{"compound": "RbIn(CO3)2", "space_group": "R-3m", "method": "r²SCAN+rVV10", "net magnetization [Bohr magnetons per atom]": 0.00}
{"compound": "rhombohedral LaAu3I6", "space_group": "R-3", "method": "HSE", "computed Eg (direct) [eV]": 3.35}
{"compound": "cubic KInBr2", "space_group": "Fm-3m", "method": "r²SCAN+rVV10", "volumetric mass density [g/cm^3]": 4.28, "signed distance to the hull of all other phases (positive above) [meV/atom]": 47, "cohesive energy per atom [eV per atom]": 2.95}
{"compound": "rhombohedral CeMgF6", "space_group": "R-3", "method": "r²SCAN+rVV10", "volume [Å^3/atom]": 14.2}
{"compound": "rhombohedral Zr2Fe3Al", "space_group": "R-3m", "method": "r²SCAN", "net magnetization [Bohr magnetons per atom]": 0.00}
{"compound": "cubic Ba2PaHfO6", "space_group": "Fm-3m", "method": "GGA-PBE", "volumetric mass density [g/cm^3]": 7.85, "signed distance to the hull of all other phases (positive above) [meV/atom]": 55, "cohesive energy per atom [eV per atom]": 6.82, "density of states at the Fermi level [per eV per atom]": 0.26}
{"compound": "tetragonal NdAgSe2", "space_group": "P-421m", "method": "HSE", "remark": "4f levels left out", "computed electronic band gap [eV]": 1.79}
{"compound": "orthorhombic SiAsO3F", "space_group": "Pnma", "method": "r²SCAN+rVV10", "net magnetization [Bohr magnetons per atom]": 0.00}
{"compound": "orthorhombic Rb2Hg3S4", "space_group": "Ibam", "method": "r²SCAN+rVV10", "volume [Å^3/atom]": 27.3}
{"compound": "TiVO4", "space_group": "Cmmm", "system": "u: 4.0, double counting: following, kelvin: 600", "method": "PBEsol+DMFT at 600 K with U = 4 eV", "magnetic-ion character at the poorer band edge in DMFT, set to 0 if gapless or if a wide band determines the gap [%]": 0.0}
{"compound": "orthorhombic Rb3Mg2PbBi3", "space_group": "Cmme", "method": "r²SCAN+rVV10", "net magnetization [Bohr magnetons per atom]": 0.00}
{"compound": "TaNb2MoS2", "space_group": "P4mm", "method": "r²SCAN+rVV10", "volumetric mass density [g/cm^3]": 8.74, "cohesive energy per atom [eV per atom]": 6.43, "density of states at the Fermi level [per eV per atom]": 0.51}
{"compound": "tetragonal Cu3PdNbS4", "space_group": "P-42m", "method": "GGA-PBE", "E_form [eV per atom]": -0.45}
{"compound": "monoclinic AlRuO4", "space_group": "P21/c", "method": "r²SCAN+rVV10", "current spin polarization P (maximized over direction) [%]": 0.0, "maximal altermagnetic spin-splitting energy [eV]": 0.00, "average altermagnetic spin splitting [eV]": 0.000, "energy of the lowest non-altermagnetic order relative to the lowest altermagnetic order [meV per magnetic atom]": -7.6}
{"compound": "rhombohedral Li3Ni2Mn3O8", "space_group": "R-3m", "method": "r²SCAN+rVV10", "E_form [eV per atom]": -1.91}
{"compound": "ThZr2O6", "space_group": "Pmmn", "method": "r²SCAN", "volume [Å^3/atom]": 12.4}
{"compound": "BaMo3S3", "space_group": "P63/m", "method": "r²SCAN", "net magnetization [Bohr magnetons per atom]": 0.00}
{"compound": "trigonal K2CoH7", "space_group": "P3m1", "method": "GGA-PBE", "E_form [eV per atom]": -0.15}
{"compound": "orthorhombic GeCl2", "space_group": "Pnma", "method": "a fit to the RPA's screening (on r²SCAN's bands)", "reciprocal screening length [Å⁻¹]": 1.24}
{"compound": "hexagonal SrMn2H6", "space_group": "P6/mmm", "method": "r²SCAN", "E_form [eV per atom]": -0.32}
{"compound": "orthorhombic Ba2SbAs", "space_group": "P212121", "method": "r²SCAN", "volumetric mass density [g/cm^3]": 4.87, "signed distance to the hull of all other phases (positive above) [meV/atom]": 24, "cohesive energy per atom [eV per atom]": 3.62}
{"compound": "Eu2Bi2S5", "space_group": "P-3m1", "method": "r²SCAN+D3", "largest local moment [Bohr magnetons]": 6.77, "saturation magnetic polarisation Js [T]": 0.70, "magnitude of the spin polarization at the Fermi level [%]": 75, "energy by which FM order is favored over the best competing order [meV per magnetic atom]": 0.0}
{"compound": "tetragonal Li2GaAlTe4", "space_group": "I-4", "method": "r²SCAN", "volume [Å^3/atom]": 30.1}
{"compound": "CoSi2O5", "space_group": "P21", "method": "r²SCAN+U", "volume [Å^3/atom]": 13.5}
{"compound": "trigonal Cs3Li5Ge2", "space_group": "P-3m1", "method": "r²SCAN", "net magnetization [Bohr magnetons per atom]": 0.00}
{"compound": "Rb2Mn3S4", "space_group": "Cm", "lab value": "Rb2Mn3S4 (orthorhombic, Cs2Mn3S4 type, Ibam): density = 3.42 g/cm³ (single crystal, X-ray)", "method": "r²SCAN", "volumetric mass density [g/cm^3]": 3.53, "signed distance to the hull of all other phases (positive above) [meV/atom]": 32, "cohesive energy per atom [eV per atom]": 3.84}
{"compound": "monoclinic Mn3In2O8", "space_group": "C2", "method": "GGA-PBE", "E_form [eV per atom]": -1.59}
{"compound": "cubic CsK2Bi", "space_group": "Fm-3m", "method": "r²SCAN+rVV10", "volume [Å^3/atom]": 41.0}
{"compound": "monoclinic CaNiSn", "space_group": "P21/c", "method": "r²SCAN", "volume [Å^3/atom]": 22.4}
{"compound": "NaYFe2O6", "space_group": "Pmn21", "method": "r²SCAN+U", "volumetric mass density [g/cm^3]": 5.05, "signed distance to the hull of all other phases (positive above) [meV/atom]": 57, "density of states at the Fermi level [per eV per atom]": 0.02}
{"compound": "orthorhombic CeYAl2O6", "space_group": "Pmc21", "method": "GGA-PBE", "volumetric mass density [g/cm^3]": 5.84, "signed distance to the hull of all other phases (positive above) [meV/atom]": 32, "cohesive energy per atom [eV per atom]": 6.64}
{"compound": "trigonal Ni2Ga3", "space_group": "P-3m1", "method": "r²SCAN", "net magnetization [Bohr magnetons per atom]": 0.00}